[detailed balance with unit sticking on optB88-vdW//rev-vdW-DF2] MoF₆ on Mo(111) (remark: the same calculation in rev-vdW-DF2 missed its lab check on binding energies): log10 of the desorption rate constant in s⁻¹ (200 °C) = -22.8, log10 of the desorption rate constant in s⁻¹ (300 °C) = -16.4, log10 of the desorption rate constant in s⁻¹ (400 °C) = -12.0